First-principles data

| crystal | symmetry | method | remark | relative energy vs. P4mm ordering [meV/atom] |
|---|---|---|---|---|
| Cs<sub>2</sub>Ca<sub>2</sub>PAs | I-4m2, #119 | BEEF-vdW | doubtful: it includes the strain energy of another functional's geometry | -0.744 |
| Re2AlGaSi2 | No. 119 | LDA | doubtful: it includes the strain energy of another functional's geometry | 2.902 |